First-principles data

[rev-vdW-DF2] (101) surface of α-cristobalite SiO₂ with 4.9 Q³ silanols/nm², band of the antisymmetric C-H stretch of CH3 bonded to O (6 modes per cell) at the reacting site before the step O-Hf(OMe)3* + H2O → O-Hf(OH)(OMe)2* + MeOH (earlier: Hf(OMe)4 monomer binds at O-H and loses OMe as MeOH), cell covering 1.6 square nanometres (remark: not checked against measurements): integrated IR absorption intensity per cell, polarised along the surface normal = 39 km/mol